First-principles data

The reaction Si-C + HF → Si-F + H-C of one molecule with one Si-C bond in amorphous SiC:H dielectric whose H atomic fraction is 42% (represented by Si40C44H60) (at one 1.95 Å bond picked as typical, with the attacked Si bonded to 1 H and 3 C, and the leaving C to 4 Si at angles of 108°, 109° and 110° to the bond, in the product) was studied in r2SCAN+rVV10 (remark: the glass is a bond-switching model), where its Bader atomic charge Q of the attacked silicon centre equals 2.87 e, its Bader charge on the leaving C atom equals -2.02 e, its atoms-in-molecules (AIM) net charge of the molecule's fluorine equals -0.88 e and its AIM charge on the hydrogen atom being transferred equals 0.03 e.

Within r2SCAN+rVV10, the reaction Si-O + HBr → Si-Br + H-O of one molecule with one Si-O bond in porous organosilicate glass (SiCOH) with a CH3:Si ratio of 2:3 (Si27C18O45H54 model) (at one 1.64 Å bond picked for a low transition state, with the attacked Si bonded to 3 O and 1 C, and the leaving O to 2 Si at an angle of 128° to the bond, before the molecule comes) (remark: the glass is a bond-switching model) is found to have a Bader atomic charge Q of the attacked silicon centre of 3.14 e and a Bader charge on the leaving O atom of -1.64 e.

The reaction Si-H + HF → Si-F + H2 of one molecule with one Si-H bond in hydrogenated amorphous silicon carbonitride (a-SiCN:H, 39 at.% H, Si36N22C28H54 cell) (at one 1.49 Å bond picked as typical, with the attacked Si bonded to 1 H and 3 C, and the leaving H to 1 Si, at the transition state) was studied in r2SCAN+rVV10 (remark: the glass is a bond-switching model), where its Bader atomic charge Q of the attacked silicon centre equals 2.76 e, its Bader charge on the leaving H atom equals -0.51 e, its atoms-in-molecules (AIM) net charge of the molecule's fluorine equals -0.77 e and its AIM charge on the hydrogen atom being transferred equals 0.46 e.

Within r2SCAN+rVV10, the reaction Si-O + HF → Si-F + H-O of one molecule with one Si-O bond in SiO2 with an amorphous structure (at one 1.63 Å bond picked as typical, with the attacked Si bonded to 4 O, and the leaving O to 2 Si at an angle of 128° to the bond, before the molecule comes) (remark: a learned potential made the glass) is found to have a Bader atomic charge Q of the attacked silicon centre of 3.26 e and a Bader charge on the leaving O atom of -1.64 e.

Within r2SCAN+rVV10, the reaction Si-O + H2O → Si-OH + H-O of one molecule with one Si-O bond in carbon-bridged OSG (SiCOH) with bridging CH2:O = 1:3 (model Si32C16O48H32) (at one 1.63 Å bond picked as typical, with the attacked Si bonded to 2 O and 2 C, and the leaving O to 2 Si at an angle of 145° to the bond, with the molecule beside it, before it reacts) (remark: the glass is a bond-switching model) is found to have a Bader atomic charge Q of the attacked silicon centre of 3.04 e, a Bader charge on the leaving O atom of -1.64 e, an atoms-in-molecules (AIM) net charge of the molecule's oxygen of -1.25 e and an AIM charge on the hydrogen atom being transferred of 0.61 e.

Within r2SCAN+rVV10, the reaction Si-CH3 + H2 → Si-H + CH4 of one molecule with one Si-CH3 bond in organosilicate glass (SiCOH) with one methyl group to three Si (modelled as Si30C10O55H30) (at one 1.84 Å bond picked as typical, with the attacked Si bonded to 3 O and 1 C, and the leaving C to 3 H and 1 Si at angles of 111°, 111° and 111° to the bond, with the molecule beside it, before it reacts) (remark: the glass is a bond-switching model) is found to have a Bader atomic charge Q of the attacked silicon centre of 3.16 e, a Bader charge on the leaving C atom of -0.75 e, a Bader charge q of the attacking H from the incoming molecule of 0.01 e and an AIM charge on the hydrogen atom being transferred of -0.01 e.

The reaction Si-CH3 + H2 → Si-H + CH4 of one molecule with one Si-CH3 bond in organosilicate glass (SiCOH) with one methyl group to each Si (modelled as Si22C22O33H66) (at one 1.85 Å bond picked for a low transition state, with the attacked Si bonded to 2 O and 2 C, and the leaving C to 3 H and 1 Si at angles of 111°, 111° and 113° to the bond, at the transition state) was studied in r2SCAN+rVV10 (remark: the glass is a bond-switching model; other bonds change too), where its Bader atomic charge Q of the attacked silicon centre equals 3.05 e, its Bader charge on the leaving C atom equals -0.45 e, its Bader charge q of the attacking H from the incoming molecule equals -0.54 e and its AIM charge on the hydrogen atom being transferred equals 0.12 e.

Within r2SCAN+rVV10, the reaction Si-Si + HF → Si-F + H-Si of one molecule with one Si-Si bond in glassy SiO_x at x = 1.5 (Si44O66 structural model) (at one 2.33 Å bond picked for a low transition state, with the attacked Si bonded to 2 O and 2 Si, and the leaving Si to 2 O and 2 Si at angles of 101°, 111° and 122° to the bond, in the product) (remark: the glass is a bond-switching model) is found to have a Bader atomic charge Q of the attacked silicon centre of 2.21 e, a Bader charge on the leaving Si atom of 2.36 e, an atoms-in-molecules (AIM) net charge of the molecule's fluorine of -0.88 e and an AIM charge on the hydrogen atom being transferred of -0.66 e.

The reaction Si-N + H2 → Si-H + H-N of one molecule with one Si-N bond in Si-rich a-SiN:H with 13 at.% H (Si52N56H16 model) (at one 1.79 Å bond picked as typical, with the attacked Si bonded to 1 H, 2 N and 1 Si, and the leaving N to 3 Si at angles of 108° and 115° to the bond, at the transition state) was studied in r2SCAN+rVV10 (remark: the glass is a bond-switching model; other bonds change too), where its Bader atomic charge Q of the attacked silicon centre equals 2.12 e, its Bader charge on the leaving N atom equals -2.10 e, its Bader charge q of the attacking H from the incoming molecule equals -0.49 e and its AIM charge on the hydrogen atom being transferred equals 0.31 e.

Within r2SCAN+rVV10, the reaction Si-N + HF → Si-F + H-N of one molecule with one Si-N bond in Si4O5N2 with an amorphous structure (at one 1.71 Å bond picked as typical, with the attacked Si bonded to 1 O and 3 N, and the leaving N to 3 Si at angles of 113° and 119° to the bond, with the molecule beside it, before it reacts) (remark: a learned potential made the glass) is found to have a Bader atomic charge Q of the attacked silicon centre of 3.13 e, a Bader charge on the leaving N atom of -2.32 e, an atoms-in-molecules (AIM) net charge of the molecule's fluorine of -0.80 e and an AIM charge on the hydrogen atom being transferred of 0.76 e.

Within r2SCAN+rVV10, the reaction Si-OH + NH3 → Si-NH2 + H2O of one molecule with one Si-OH bond in SiO2 glass with six Si atoms per OH group (represented by Si36O75H6) (at one 1.61 Å bond picked as typical, with the attacked Si bonded to 4 O, and the leaving O to 1 H and 1 Si at an angle of 123° to the bond, before the molecule comes) (remark: the glass is a bond-switching model) is found to have a Bader atomic charge Q of the attacked silicon centre of 3.26 e and a Bader charge on the leaving O atom of -1.47 e.

Within r2SCAN+rVV10, the reaction Si-C + HF → Si-F + H-C of one molecule with one Si-C bond in amorphous SiOCN with 11% H (modelled as Si40O40N18C10H14) (at one 1.98 Å bond picked for a low transition state, with the attacked Si bonded to 2 O, 1 N and 1 C, and the leaving C to 2 H and 2 Si at angles of 97°, 109° and 140° to the bond, with the molecule beside it, before it reacts) (remark: the glass is a bond-switching model) is found to have a Bader atomic charge Q of the attacked silicon centre of 3.04 e, a Bader charge on the leaving C atom of -1.33 e, an atoms-in-molecules (AIM) net charge of the molecule's fluorine of -0.80 e and an AIM charge on the hydrogen atom being transferred of 0.76 e.

Within r2SCAN+rVV10, the reaction Si-C + HBr → Si-Br + H-C of one molecule with one Si-C bond in amorphous SiBCN with 8% H (modelled as Si28B24N54C8H10) (at one 1.93 Å bond picked for a low transition state, with the attacked Si bonded to 3 N and 1 C, and the leaving C to 2 B and 2 Si at angles of 95°, 112° and 129° to the bond, before the molecule comes) (remark: the glass is a bond-switching model) is found to have a Bader atomic charge Q of the attacked silicon centre of 2.89 e and a Bader charge on the leaving C atom of -2.44 e.

The reaction Si-N + H2O → Si-OH + H-N of one molecule with one Si-N bond in Si2N2O with an amorphous structure (at one 1.88 Å bond picked for a low transition state, with the attacked Si bonded to 4 N, and the leaving N to 3 Si at angles of 89° and 156° to the bond, in the product) was studied in r2SCAN+rVV10 (remark: a learned potential made the glass), where its Bader atomic charge Q of the attacked silicon centre equals 3.11 e, its Bader charge on the leaving N atom equals -2.04 e, its atoms-in-molecules (AIM) net charge of the molecule's oxygen equals -1.45 e and its AIM charge on the hydrogen atom being transferred equals 0.49 e.

Within r2SCAN+rVV10, the reaction Si-N + H2 → Si-H + H-N of one molecule with one Si-N bond in Si3N4 with an amorphous structure (at one 1.74 Å bond picked as typical, with the attacked Si bonded to 4 N, and the leaving N to 3 Si at angles of 109° and 130° to the bond, before the molecule comes) (remark: a learned potential made the glass) is found to have a Bader atomic charge Q of the attacked silicon centre of 3.10 e and a Bader charge on the leaving N atom of -2.32 e.

Within r2SCAN+rVV10, the reaction Si-Si + H2 → Si-H + H-Si of one molecule with one Si-Si bond in amorphous Si:H at 10 at.% H concentration (cell composition H12Si108) (at one 2.37 Å bond picked for a low transition state, with the attacked Si bonded to 4 Si, and the leaving Si to 4 Si at angles of 84°, 121° and 131° to the bond, before the molecule comes) (remark: a learned potential made the glass) is found to have a Bader atomic charge Q of the attacked silicon centre of 0.00 e and a Bader charge on the leaving Si atom of 0.04 e.

Within r2SCAN+rVV10, the reaction Si-N + H2S → Si-SH + H-N of one molecule with one Si-N bond in amorphous SiN:H network in which H makes up 20% of the atoms (Si44N62H26 cell) (at one 1.79 Å bond picked for a low transition state, with the attacked Si bonded to 1 H and 3 N, and the leaving N to 1 H and 2 Si at angles of 119° and 126° to the bond, at the transition state) (remark: the glass is a bond-switching model) is found to have a Bader atomic charge Q of the attacked silicon centre of 2.98 e, a Bader charge on the leaving N atom of -1.81 e, an atoms-in-molecules (AIM) net charge of the molecule's sulfur of -0.44 e and an AIM charge on the hydrogen atom being transferred of 0.35 e.

Within r2SCAN+rVV10, the reaction Si-N + HF → Si-F + H-N of one molecule with one Si-N bond in hydrogenated amorphous silicon carbonitride (a-SiCN:H, 21 at.% H, Si46N32C26H28 cell) (at one 1.77 Å bond picked for a low transition state, with the attacked Si bonded to 1 H and 3 N, and the leaving N to 3 Si at angles of 113° and 116° to the bond, in the product) (remark: the glass is a bond-switching model) is found to have a Bader atomic charge Q of the attacked silicon centre of 3.04 e, a Bader charge on the leaving N atom of -1.95 e, an atoms-in-molecules (AIM) net charge of the molecule's fluorine of -0.88 e and an AIM charge on the hydrogen atom being transferred of 0.42 e.

The reaction Si-F + NH3 → Si-NH2 + HF of one molecule with one Si-F bond in FSG dielectric (SiOF) with [F] = 7 at.% (Si36F8O68) (at one 1.58 Å bond picked for a low product, with the attacked Si bonded to 1 F and 3 O, and the leaving F to 1 Si, with the molecule beside it, before it reacts) was studied in r2SCAN+rVV10 (remark: the glass is a bond-switching model), where its Bader atomic charge Q of the attacked silicon centre equals 3.26 e, its Bader charge on the leaving F atom equals -0.87 e, its atoms-in-molecules (AIM) net charge of the molecule's nitrogen equals -1.41 e and its AIM charge on the hydrogen atom being transferred equals 0.48 e.

The reaction Si-O + H2O → Si-OH + H-O of one molecule with one Si-O bond in borophosphosilicate glass (BPSG) with 3 B and 2 P atoms per 14 Si atoms (Si28B6P4O75 cell) (at one 1.61 Å bond picked as typical, with the attacked Si bonded to 4 O, and the leaving O to 2 Si at an angle of 144° to the bond, in the product) was studied in r2SCAN+rVV10 (remark: the glass is a bond-switching model), where its Bader atomic charge Q of the attacked silicon centre equals 3.26 e, its Bader charge on the leaving O atom equals -1.50 e, its atoms-in-molecules (AIM) net charge of the molecule's oxygen equals -1.51 e and its AIM charge on the hydrogen atom being transferred equals 0.67 e.